Calculated properties

| Compound | Case | Theory | Remark | Result |
|---|---|---|---|---|
| Al(CH3)* → Al* + CH3* on Mo(110) | - | optB88-vdW//rev-vdW-DF2 | this method puts whole depositions too far uphill | reaction energy for separately adsorbed reactants and products -0.03 eV |
| elementary step CCC* + * → C2* + C* on Rh(211) | - | RPBE//rev-vdW-DF2 | not checked against measurements | reaction energy for separately adsorbed reactants and products -0.92 eV |
| GeO2 (amorphous) | reaction Ge-O + HF → Ge-F + H-O of one molecule with one Ge-O bond, site selected as typical, Ge–O distance 1.75 Å, first shell of 4 O for the attacked Ge and 2 Ge for the leaving O, Ge–O–Ge = 132° | rev-vdW-DF2 on r²SCAN+rVV10 geometries | the same calculation in r2SCAN+rVV10 missed its lab check on reaction energies; a learned potential made the glass; the attacked bond doesn't fully break | energy change on reaction, starting from the free gas and the gas-free glass (negative when favoured) -0.08 eV |
| the reaction SiH2N(C(CH3)(NCH3))(CH3)* → Me-amd* + SiH2* on Ru(10-11) | Me-amd: N,N'-dimethylacetamidinate | optB88-vdW//rev-vdW-DF2 | not checked against measurements | reaction energy for separately adsorbed reactants and products -0.51 eV |
| β-Si3N4(0001) with surface group densities of 6.0 nm⁻² (OH) and 6.0 nm⁻² (NH) | reaction N-H* + Hf(OtBu)4 → N-Hf(OtBu)3* + tBuOH (Hf(OtBu)4 = tetrakis(tert-butoxo)hafnium), in-plane cell area 1.50 nm² | optB88-vdW//r²SCAN+rVV10 | not checked against measurements; the slab has a lower form | energy of the separated products relative to the separated reactants -0.41 eV |
| amorphous SiO2 surface bearing 4.1 OH groups per nm² | reaction O-H* + Ru(PhEt)(Et-chd) → O-Ru(PhEt)(Et-chd·H)* (Ru(PhEt)(Et-chd) = (1-ethyl-1,4-cyclohexadiene)(ethylbenzene)ruthenium) at a full inhibitor layer of (dimethylamino)trimethylsilane (bound by SiMe3(NMe2) + H* → SiC3H9* + C2H7N; 2.8 per nm²), in-plane cell area 1.45 nm² | ωB97M-V//r²SCAN+rVV10 | not checked against measurements; a spectator ligand has slipped on or left its metal; one patch of a glass that a learned potential made; the slab has a lower form | energy of the adsorbed products relative to the separated reactants 1.90 eV |
| *CH3OH → *CH3 + *OH on the Al-terminated (110) facet of Al3Ta | - | r²SCAN+rVV10//rev-vdW-DF2 | not checked against measurements | reaction energy for separately adsorbed reactants and products -1.58 eV |
| the reaction Ti(N(CH3)2)2* → Ti(N(CH3)2)* + N(CH3)2* on Si-terminated C49-TiSi2(021) (axes a < c < b) | - | RPBE//rev-vdW-DF2 | this method puts whole depositions too far uphill | reaction energy for separately adsorbed reactants and products -0.38 eV |